Simulation summary

Task: estimate the WC result for orthorhombic nickel monosilicide (NiSi) in Pmmn.
Answer: near-Fermi-level density of states (DOS, window half-width ≈ 0.2 eV) 0.272 states/eV per atom and mean magnitude of the group velocity on the Fermi surface 5.743 10⁵ m/s

Task: estimate the DFT (PBEsol) result for the (110) surface of MoRu in Pm-3m (13.2 Å film) (remark: doubtful: the cells may differ in a second way, such as a distortion that only some of them made, so their differences needn't come from the stated change).
Answer: near-Fermi-level density of states (DOS, window half-width ≈ 0.2 eV) 1.255 states/eV per atom

Q: What does optB88-vdW give for a sheet of CoSb2Te4 in R-3m (2 layers)?
A: The near-Fermi-level density of states (DOS, window half-width ≈ 0.2 eV) is 0.507 states/eV per atom, the spin polarisation near the Fermi level is 44.39 % and the largest local spin magnetic moment μ_spin is 0.794 μ_B.

Q: What does DFT-LDA give for rhombohedral InBAs2 in R3m?
A: The near-Fermi-level density of states (DOS, window half-width ≈ 0.2 eV) is 0.105 states/eV per atom.

Q: What does DFT (PBEsol) give for the (001) surface plane of tetragonal zirconium monosulfide (ZrS) in P4/nmm (thickness t = 10.7 Å)?
A: The near-Fermi-level density of states (DOS, window half-width ≈ 0.2 eV) is 0.575 states/eV per atom.

Task: estimate the WC result for orthorhombic Ru2Rh in Cmcm.
Answer: near-Fermi-level density of states (DOS, window half-width ≈ 0.2 eV) 0.822 states/eV per atom

Q: What does DFT (PBEsol) give for hexagonal LaPd2Zn(10-10) in P63/mmc (thickness t = 3.8 Å)?
A: The near-Fermi-level density of states (DOS, window half-width ≈ 0.2 eV) is 0.640 states/eV per atom.

Task: estimate the r²SCAN+rVV10 result for monoclinic ordered HfTe1.5S1.5 in Pm.
Answer: near-Fermi-level density of states (DOS, window half-width ≈ 0.2 eV) 0.178 states/eV per atom